Computed values

DFT-HSE06 run on monoclinic Cu2CdSiS2Te2 (C2, No. 5), [001] axis strained uniaxially by +1% finished: lowest optical phonon frequency at Γ (imaginary shown as negative) = 53.13 1/cm
PET-OMat-S (machine-learned potential) run on orthorhombic ordered Mg0.25Cd0.5Zn0.25Te (Amm2, No. 38) finished: lowest optical phonon frequency at Γ (imaginary shown as negative) = 29.20 1/cm, mean phonon thermal conductivity κph at a temperature of 300 K = 4.552 W m-1 K-1, average κL at 300 K (isotopically pure) = 4.638 W m-1 K-1
MACE-MPA-0 (machine-learned potential) run on orthorhombic NiB (Cmcm, No. 63), +4.5% shear, axes [010] and [100] finished: lowest optical phonon frequency at Γ (imaginary shown as negative) = 197.4 1/cm
PET-OMat-S (machine-learned potential) run on BeHgZnSe3 (Imm2), on the lattice of BeHgZnS3 finished: lowest optical phonon frequency at Γ (imaginary shown as negative) = -37.29 1/cm
DFT-HSE06 run on orthorhombic Co2RhAl3 (Cmmm, No. 65) finished: lowest optical phonon frequency at Γ (imaginary shown as negative) = 168.6 1/cm
DFT (LDA) run on cubic NbCoPb (F-43m, No. 216) finished: lowest optical phonon frequency at Γ (imaginary shown as negative) = 184.6 1/cm, birefringence n∥ − n⊥ relative to the optic axis = 0.000
DFT-PBEsol run on cubic ordered Hf0.75Ti0.25O2 (P-43m, No. 215) finished: lowest optical phonon frequency at Γ (imaginary shown as negative) = 102.0 1/cm, mean phonon thermal conductivity κph at a temperature of 300 K = 3.840 W m-1 K-1, average κL at 300 K (isotopically pure) = 3.845 W m-1 K-1
DFT-PBEsol run on cubic Cu2Si (Fm-3m, No. 225) finished: lowest optical phonon frequency at Γ (imaginary shown as negative) = 169.2 1/cm
DFT-r2SCAN run on PbSi4C5 (P3m1) finished: lowest optical phonon frequency at Γ (imaginary shown as negative) = 82.47 1/cm, mean phonon thermal conductivity κph at a temperature of 300 K = 125.7 W m-1 K-1, phonon thermal conductivity perpendicular to the c-axis at 300 K = 171.3 W m-1 K-1, average κL at 300 K (isotopically pure) = 135.1 W m-1 K-1
DFT-PBEsol run on trigonal GeTe2 (P-3m1, No. 164) finished: lowest optical phonon frequency at Γ (imaginary shown as negative) = 110.1 1/cm
r2SCAN+D3(BJ) run on trigonal ordered GaTe0.75Se0.25 (P3m1, No. 156), +2.25% shear, axes [0001] and [11-20] finished: lowest optical phonon frequency at Γ (imaginary shown as negative) = 15.80 1/cm
DFT-r2SCAN run on orthorhombic KAlSeTe (I212121, No. 24), +3.6% strain along the [010] axis, no transverse cell relaxation finished: lowest optical phonon frequency at Γ (imaginary shown as negative) = 41.54 1/cm, mean clamped-ion dielectric constant = 4.605, isotropically averaged refractive index n(λ → ∞) = 2.146
DFT-PBEsol run on orthorhombic V2TaSn (Cmcm, No. 63) finished: lowest optical phonon frequency at Γ (imaginary shown as negative) = 88.91 1/cm
SevenNet-l3i5 (machine-learned potential) run on cubic TiCo2Ga (Fm-3m, No. 225), ε_biax = +1.5% in the (001) plane finished: lowest optical phonon frequency at Γ (imaginary shown as negative) = 132.1 1/cm
DFT-HSE06 run on rhombohedral InGa6P7 (R3m, No. 160), ε_biax = -2% in the (0001) plane finished: lowest optical phonon frequency at Γ (imaginary shown as negative) = 41.98 1/cm
rVV10 run on TiAsH (F-43m) finished: lowest optical phonon frequency at Γ (imaginary shown as negative) = -449.2 1/cm
DFT-r2SCAN run on Ruddlesden-Popper Ba2ZrO4 (I4/mmm, No. 139), ε_biax = -1.5% in the (001) plane finished: lowest optical phonon frequency at Γ (imaginary shown as negative) = 87.84 1/cm, mean clamped-ion dielectric constant = 4.169, isotropically averaged refractive index n(λ → ∞) = 2.042, birefringence n∥ − n⊥ relative to the optic axis = 0.019
PET-OMat-S (machine-learned potential) run on cubic TaCo2Ga (Fm-3m, No. 225) finished: lowest optical phonon frequency at Γ (imaginary shown as negative) = 173.5 1/cm
HISS run on hexagonal Ga2C (P63/mmc, No. 194) finished: lowest optical phonon frequency at Γ (imaginary shown as negative) = 75.53 1/cm
DFT-r2SCAN run on tetragonal Hf2Ti2O (P4/mmm, No. 123), [110] axis strained uniaxially by +1% finished: lowest optical phonon frequency at Γ (imaginary shown as negative) = 133.4 1/cm
DFT-HSE06 run on tetragonal CuGeAs2 (I-42d, No. 122) finished: lowest optical phonon frequency at Γ (imaginary shown as negative) = 70.63 1/cm
PET-OMat-S (machine-learned potential) run on hexagonal Mg3Y3IrSi2 (P-62m, No. 189) finished: lowest optical phonon frequency at Γ (imaginary shown as negative) = 100.8 1/cm
PET-MAD-S 1.6 (machine-learned potential) run on rock-salt TiN (Fm-3m), +2% biaxial strain in the (111) plane, other dimensions held finished: lowest optical phonon frequency at Γ (imaginary shown as negative) = 494.9 1/cm
DFT-PBEsol run on tetragonal TiVGe (I4/mmm, No. 139), [100] axis strained uniaxially by +0.5% finished: lowest optical phonon frequency at Γ (imaginary shown as negative) = 131.6 1/cm
DFT-r2SCAN run on monoclinic ordered Sn0.5Ge0.5O2 (P2/c, No. 13) finished: lowest optical phonon frequency at Γ (imaginary shown as negative) = 155.2 1/cm, mean phonon thermal conductivity κph at a temperature of 300 K = 21.33 W m-1 K-1, average κL at 300 K (isotopically pure) = 22.00 W m-1 K-1
DFT-PBEsol run on orthorhombic Ba2Pt2RhAuB4 (C222, No. 21) finished: lowest optical phonon frequency at Γ (imaginary shown as negative) = 50.74 1/cm
GFN1-xTB (tight binding) run on trigonal ordered WS1.25Se0.75 (P3m1, No. 156), at 1.5 GPa finished: lowest optical phonon frequency at Γ (imaginary shown as negative) = 18.64 1/cm
DFT-r2SCAN run on tetragonal CoAlGe (P4/nmm, No. 129), ε_biax = -1% in the (110) plane finished: lowest optical phonon frequency at Γ (imaginary shown as negative) = 147.4 1/cm
PET-OMat-S (machine-learned potential) run on cubic Al2RuCu (Fm-3m, No. 225), lattice fixed to that of Ti2RuCu finished: lowest optical phonon frequency at Γ (imaginary shown as negative) = 114.5 1/cm
EAM (force field) run on tetragonal Ti4CoAg (P4/mmm, No. 123) (remark: doubtful: it relaxed to a cell whose proportions differ from the given one's by over 8%) finished: lowest optical phonon frequency at Γ (imaginary shown as negative) = 77.36 1/cm
PET-MAD-S 1.6+D3(BJ) (machine-learned potential) run on Sn3Pb2Si3 (P3m1), +1% biaxial strain in the (10-10) plane, other dimensions held finished: lowest optical phonon frequency at Γ (imaginary shown as negative) = 31.77 1/cm
Stillinger-Weber (force field) run on rhombohedral ordered Cd0.6Hg0.4Se (R3m, No. 160), ε_biax = -0.5% in the (10-10) plane finished: lowest optical phonon frequency at Γ (imaginary shown as negative) = 31.46 1/cm